Calculated properties

| Crystal | Functional | Remark | F-C bond length in the transition state (breaking bond) [Å] | Modulus of the imaginary harmonic frequency of the transition structure on a rigid slab [cm^-1] | Bader charge on the adsorbate in the transition state (net) [e] | ZPE correction to E<sub>a</sub>,fwd [eV] |
|---|---|---|---|---|---|---|
| the reaction CF2CCHCCF* → CCCHCCF2* + F* on Al/Cu-terminated θ-CuAl2(101) | rev-vdW-DF2 | the surface itself rearranges | 1.59 | 190 | -2.80 | -0.03 |